Calculated properties

| Formula | Space group | Case | Theory | Remark | Work function [eV] |
|---|---|---|---|---|---|
| Mg$_{3}$Y$_{3}$IrPt$_{2}$ (10$\bar{1}$0) | P$\bar{6}$2m, no. 189 | 18.9 Å thick layer | DFT (LDA) | - | 2.70 |
| Pd$_{2}$InSb (100) | P2$_{1}$/c, no. 14 | 7.9 Å thick layer | DFT (LDA) | - | 4.61 |
| Zr3Cr2N5 | C2/m | (100) surface, 8.8 Å film | hybrid DFT (HSE06) | - | 4.16 |
| Co$_{3}$Ni (100) | I4/mmm, no. 139 | 3.5 Å thick layer | DFT (r2SCAN) | - | 4.54 |
| Ti$_{2}$Sn (001) | Cmcm, no. 63 | 8.9 Å thick layer | BEEF-vdW | - | 4.32 |
| Bi$_{2}$AsSe (10$\bar{1}$0) | R$\bar{3}$m, no. 166 | 10.6 Å thick layer | HISS | - | 4.23 |
| SrCuO$_{4}$ (001) | P$\bar{1}$, no. 2 | 6.1 Å thick layer | DFT-PBEsol | - | 4.92 |
| MgZrAl (10$\bar{1}$0) | P$\bar{6}$2m, no. 189 | 20.4 Å thick layer | mTASK | - | 3.53 |
| tin sesquisulfide (Sn$_{2}$S$_{3}$) | - | substitutional chlorine impurity at the sulfur site (2-fold site) in a sheet, 1-in-18 replacement | DFT (r2SCAN) | - | 4.49 |
| Ti2Co7 | Fmmm | (001) surface, 17.4 Å film | DFT (r2SCAN) | doubtful | 4.58 |
| Ti$_{2}$Se (100) | C2/m, no. 12 | 13.7 Å thick layer | DFT (r2SCAN) | - | 4.14 |
| MnFe5Co2 | Cmm2 | (010) surface, 3.9 Å film | DFT-PBEsol | doubtful | 4.97 |
| Pt$_{2}$Cu | - | film with its surfaces parallel to the (001) planes, approx. thickness 11 Å, Ni instead of the outermost Pt | DFT-PBEsol | - | 4.90 |
| SrInP | - | film with its surfaces parallel to the (100) planes, about 7 Å thick, orientation given in the ordered crystal's axes, with barium in place of the outermost strontium | DFT-PBEsol | - | 3.34 |
| TiAgAl2 | P4mm | (110) surface, 6.3 Å film | DFT (r2SCAN) | - | 4.17 |
| Hf$_{3}$Ge$_{2}$ (101) | P4/mbm, no. 127 | 8.1 Å thick layer | hybrid DFT (HSE06) | - | 3.88 |